Computed values

Within PET-OMat-S (machine-learned potential), BiTlSeTe in P-6m2 is found to have an incompressibility of 31 GPa.

Within WC, MgCu2SiS2TeSe in Cc (remark: doubtful: it includes the strain energy of another functional's geometry) is found to have an E_f of -0.38 eV per atom.

Within SevenNet-l3i5 (machine-learned potential), PtRu in R-3m is found to have an average volume per atom of 14.8 Å^3/atom.

RhNiCu3Al5 in P4mm ((100) plane strained biaxially by +2%) was studied in HSE, where its average volume per atom equals 13.1 Å^3/atom.

Y3TaO7 in Cmcm (sheared by +6.75% between the [001] and [100] axes) was studied in GW (G0W0 from r2SCAN), where its theoretical energy gap equals 5.31 eV.

Within HSE, BaAlBO3F2 in P63/m (at 8 GPa) is found to have a (V − V_0)/V_0 of -8.691 %.

Within optPBE-vdW, ZrCoSi in Pnma ((010) plane strained biaxially by -1.2%) is found to have an average volume per atom of 14.8 Å^3/atom.

Nb6NiPt in Pm-3 was studied in GGA-PBEsol (remark: without LO-TO splitting), where its highest phonon wavenumber at q = 0 (without LO–TO splitting) equals 270 1/cm.

TaRh2B4 in Immm (lattice fixed to that of TaCo2B4) was studied in GGA-PBEsol, where its incompressibility equals 524 GPa.

CuGePSe in R3m ((10-10) plane strained biaxially by +1.5%) was studied in GGA-PBEsol, where its average volume per atom equals 20.5 Å^3/atom.

Within SevenNet-0 (machine-learned potential), ReCo3 in P63/mmc (remark: without LO-TO splitting) is found to have a highest phonon wavenumber at q = 0 (without LO–TO splitting) of 270 1/cm.

Cd6S4SeTe in P3m1 was studied in r²SCAN, where its E_f equals -0.72 eV per atom.

Within GGA-PBEsol, CaCrNiAs2 in I-4m2 (moments aligned in the same direction) is found to have a lattice parameter a of 3.853 Å, a c lattice constant of 11.62 Å, a mass density of 5.786 g/cm3 and an average nearest-neighbour interatomic distance of 2.518 Å.

Within r²SCAN, Au3Sc3S3Te2Se in Cm is found to have an average volume per atom of 23.9 Å^3/atom.

NbMn2Fe in P4/mmm (lattice fixed to that of NbRu2Fe) was studied in rVV10, where its orbital magnetic moment of the most magnetic element equals 0.069 Bohr magnetons.

Within GGA-PBEsol, Sn3Zn2SeTe4 in R3m is found to have an average volume per atom of 26.5 Å^3/atom.

Within r²SCAN, Pd2In in C2/m is found to have a lattice parameter a of 8.655 Å, a b-axis length of 4.134 Å, a c lattice constant of 5.671 Å, a mass density of 11.00 g/cm3, an average nearest-neighbour interatomic distance of 2.754 Å and an interaxial angle β in the conventional cell of 102.7 degrees.

Within HSE, a sheet of Ge2SeTe (remark: doubtful) is found to have an IP of 4.27 eV.

Cu2ScInO4 in R-3m was studied in r2SCAN+D3(BJ)-ATM, where its average volume per atom equals 13.1 Å^3/atom.

Within GGA-PBEsol, Cu2CdHfSe2Te2 in Fmm2 is found to have an average volume per atom of 26.2 Å^3/atom.

KCdCO3H in P-6m2 was studied in GGA-PBEsol, where its theoretical minimum direct band gap equals 1.266 eV.

HfTiVTa2C5 in Pm was studied in r²SCAN, where its average volume per atom equals 10.8 Å^3/atom.

Within r²SCAN, PrSeCl in P4/nmm is found to have an E_f of -2.50 eV per atom.

Y3RuSn3Ge2 in P-62m (uniaxial [1-100] strain of -1.5%) was studied in HSE, where its theoretical energy gap equals 0.00 eV.